Simulation summary

formula  case  functional  remark  result
Pca21-phase ZrO2 with magnesium on 3.12% of its cation sites, 1.56% of its O sites vacant to compensate and a further 1.56% vacant without compensation  0 GPa, Zr31MgO62 quasirandom supercell, single configuration, single domain, 1-axis on the long axis, 3-axis on the polarization vector as defined from cubic fluorite  r²SCAN  not checked against measurements  piezoelectric modulus e33 -1.46 C/m2; piezoelectric modulus e31 -1.60 C/m2; piezoelectric modulus e32 -1.70 C/m2; piezoelectric modulus e15 -0.25 C/m2; piezoelectric modulus e24 0.74 C/m2
polar orthorhombic (Pca21) Hf0.5Zr0.5O2 with C on 1.56% of the anion sites and compensating vacancies on 1.56% of the O sites  0 GPa, Hf16Zr16CO62 quasirandom supercell, single configuration, single domain, 1-axis on the long axis, 3-axis on the polarization vector as defined from cubic fluorite  HSE06  not checked against measurements  piezoelectric modulus e33 -0.96 C/m2; piezoelectric modulus e31 -1.62 C/m2; piezoelectric modulus e32 -1.31 C/m2; piezoelectric modulus e15 -0.22 C/m2; piezoelectric modulus e24 0.69 C/m2
barium-doped HfO2 in the polar Pca2_1 phase, Ba on 6.25% of cation sites with compensating V_O on 3.12% of O sites  (111) thin film under -2% epitaxial strain, equal biaxial, one Hf30Ba2O62 SQS supercell, single-domain, Cartesian 1 along the longest lattice vector of the polar cell, 3 along +P with fluorite as the zero of polarization  PBEsol  not checked against measurements  piezoelectric modulus e33 -2.64 C/m2; piezoelectric modulus e31 -1.76 C/m2; piezoelectric modulus e32 -2.65 C/m2; piezoelectric modulus e15 -0.54 C/m2; piezoelectric modulus e24 0.45 C/m2
polar orthorhombic (Pca21) ZrO2 with Y on 6.25% of the cation sites and Cl on 3.12% of the anion sites  stress-free, one quasi-random Zr30Y2O62Cl2 cell, single domain, axis 1 the long one and 3 along the polarization as counted from fluorite  HSE06  not checked against measurements  piezoelectric modulus e33 -1.86 C/m2; piezoelectric modulus e31 -2.29 C/m2; piezoelectric modulus e32 -2.09 C/m2; piezoelectric modulus e15 -0.37 C/m2; piezoelectric modulus e24 0.56 C/m2
polar orthorhombic (Pca21) HfO2 with Al on 6.25% of the cation sites and Mo on 3.12% of the cation sites  stress-free, one quasi-random Hf29Al2MoO64 cell, single domain, axis 1 the long one and 3 along the polarization as counted from fluorite  r²SCAN  not checked against measurements  piezoelectric modulus e33 -2.42 C/m2; piezoelectric modulus e31 -4.05 C/m2; piezoelectric modulus e32 -2.46 C/m2; piezoelectric modulus e15 -0.75 C/m2; piezoelectric modulus e24 0.45 C/m2
polar orthorhombic (Pca21) Hf0.5Zr0.5O2 with La on 12.5% of the cation sites and Mo on 6.25% of the cation sites  stress-free, one quasi-random Hf13Zr13La4Mo2O64 cell, single domain, axis 1 the long one and 3 along the polarization as counted from fluorite  r²SCAN  not checked against measurements  piezoelectric modulus e33 -1.82 C/m2; piezoelectric modulus e31 -2.80 C/m2; piezoelectric modulus e32 -1.44 C/m2; piezoelectric modulus e15 -0.30 C/m2; piezoelectric modulus e24 0.54 C/m2
polar orthorhombic (Pca21) HfO2 with Sn on 6.25% of the cation sites  (001) film at 0% biaxial strain, one quasi-random Hf30Sn2O64 cell, single domain, axis 1 the long one and 3 along the polarization as counted from fluorite  LDA  not checked against measurements  piezoelectric modulus e33 -1.60 C/m2; piezoelectric modulus e31 -1.54 C/m2; piezoelectric modulus e32 -1.42 C/m2; piezoelectric modulus e15 -0.21 C/m2; piezoelectric modulus e24 0.64 C/m2
wurtzite Al0.67Sc0.33N alloyed with Ca and Hf at 4.17% and 4.17% of the cation sites, respectively  zero stress, single Al28Sc16Hf2Ca2N48 SQS, monodomain state  HSE06  not checked against measurements  piezoelectric modulus e33 2.58 C/m2; piezoelectric modulus e31 -0.70 C/m2; piezoelectric modulus e15 -0.25 C/m2; substrate-clamped piezoelectric coefficient (e31,f) -2.50 C/m2
polar orthorhombic (Pca21) HfO2 with Ca on 3.12% of the cation sites and Mo on 3.12% of the cation sites  stress-free, one quasi-random Hf30CaMoO64 cell, single domain, axis 1 the long one and 3 along the polarization as counted from fluorite  r²SCAN  not checked against measurements  piezoelectric modulus e33 -1.44 C/m2; piezoelectric modulus e31 -2.54 C/m2; piezoelectric modulus e32 -1.69 C/m2; piezoelectric modulus e15 -0.38 C/m2; piezoelectric modulus e24 0.66 C/m2
wurtzite GaN alloyed with Be and Zr at 4.17% and 4.17% of the cation sites, respectively  zero stress, single Ga44Be2Zr2N48 SQS, monodomain state  LDA  not checked against measurements  piezoelectric modulus e33 0.90 C/m2; piezoelectric modulus e31 -0.46 C/m2; piezoelectric modulus e15 -0.31 C/m2; substrate-clamped piezoelectric coefficient (e31,f) -0.71 C/m2
Ge-alloyed polar Pca2₁ Hf0.75Zr0.25O2 with Ge on 3.12% of cation sites  0 GPa, Hf23Zr8GeO64 quasirandom supercell, single configuration, single domain, 1-axis on the long axis, 3-axis on the polarization vector as defined from cubic fluorite  HSE06  not checked against measurements  piezoelectric modulus e33 -1.48 C/m2; piezoelectric modulus e31 -2.32 C/m2; piezoelectric modulus e32 -1.57 C/m2; piezoelectric modulus e15 -0.45 C/m2; piezoelectric modulus e24 0.62 C/m2
holmium-doped ZrO2 in the polar Pca2_1 phase, Ho on 18.8% of cation sites with compensating V_O on 4.69% of O sites  0 GPa, Zr26Ho6O61 quasirandom supercell, single configuration, single domain, 1-axis on the long axis, 3-axis on the polarization vector as defined from cubic fluorite  r²SCAN  not checked against measurements; the polar phase is strongly distorted; a more distorted form of the stress-free polar phase is lower  piezoelectric modulus e33 -0.01 C/m2; piezoelectric modulus e31 0.48 C/m2; piezoelectric modulus e32 -0.31 C/m2; piezoelectric modulus e15 0.21 C/m2; piezoelectric modulus e24 0.81 C/m2